First-principles data

Compound & Space group & Case & Method & Remark & Computed HOMO-LUMO gap [eV] & net spin magnetic moment per cell [μB] & Largest atomic spin magnetic moment [μB] \\
\hline
triclinic Cu$_{3}$Nb$_{2}$O$_{8}$ & No. 2 & Ta substitutional on Cu (site 1 of 2), 1-in-6 replacement & hybrid DFT (HSE06) & not the ground state & 0.669 & 2 & 0.732 \\
Na4UO5 & I4/m & V substituting for U, 1 in 4 & DD-RSH-CAM & - & 2.876 & 1 & 0.315 \\